Fe₂PtNi (0 1 0) surface (space group C2/m), film thickness 4.0 Å | PBE | surface energy γ: 2.03 J m⁻²
CdBeSeTe (112̄0) surface (space group P3m1), film thickness 12.5 Å | r²SCAN+rVV10 | surface energy γ: 0.40 J m⁻²
PdSeS (1 0 0) surface (space group Pca2₁), film thickness 11.4 Å | PBE (remark: doubtful: it includes the strain energy of another functional's geometry) | surface energy γ: 0.64 J m⁻²
MnP-type iridium monosilicide (0 0 1) surface (space group Pnma), film thickness 12.5 Å | PBE (remark: doubtful: it includes the strain energy of another functional's geometry) | surface energy γ: 2.41 J m⁻²
BaCoMnGe₂ (0 1 0) surface (space group Fdd2), film thickness 5.3 Å | r2SCAN (remark: doubtful: it includes the strain energy of another functional's geometry) | surface energy γ: 0.86 J m⁻²
Ag₂CuSn (1 0 0) surface (space group Pmn2₁), film thickness 4.7 Å | PBEsol (remark: doubtful: it includes the strain energy of another functional's geometry) | surface energy γ: 0.85 J m⁻²
antiferrodistortive strontium titanate (1 0 0) surface, film thickness 11.1 Å | MACE-MPA-0+D3(BJ) (machine-learned potential) | surface energy γ: 1.30 J m⁻²
ScPdZnAl (1 1 0) surface (space group F4̄3m), film thickness 4.5 Å | PET-OMAD-S (machine-learned potential) | surface energy γ: 1.26 J m⁻²
FeSbS (space group P21/c), (010) surface, 5.8 Å film | LDA (remark: doubtful: it includes the strain energy of another functional's geometry) | surface energy γ: 1.51 J m⁻²
Sc3In2AlN6 (space group C2/m), (100) surface, 4.8 Å film | PET-MAD-S 1.6 (machine-learned potential) | surface energy γ: 2.36 J m⁻²
K₃PtO₂ (1 0 0) surface (space group P4₂/mnm), film thickness 12.5 Å | rev-vdW-DF2 (remark: doubtful: it includes the strain energy of another functional's geometry) | surface energy γ: 0.57 J m⁻²
Mo₂CSi (1 0 0) surface (space group Pmn2₁), film thickness 8.9 Å | r2SCAN | surface energy γ: 2.68 J m⁻²